{"formula": "amorphous oxide of Ga and Zn in the atomic ratio 1:5", "case": "H atom (neighbours Ga at 1.61 Å (which has 3 O), Zn at 1.86 Å (3 O); nearest O at 2.76 and 2.81 Å) at an O vacancy holding two H (charge +2; as one H on metal and a hydroxyl; the missing O was bonded to 1 Ga and 3 Zn; nearest metals Ga at 1.8 Å, Zn at 1.9 Å, Zn at 2.5 Å, Ga at 3.2 Å and Zn at 3.2 Å)", "xc": "HSE06 on r2SCAN geometries", "remark": "such values missed their lab check, which had only other elements; a learned potential made the glass", "C_Q(²H) [MHz]": 0.068, "electric-field-gradient (EFG) asymmetry η": 0.28}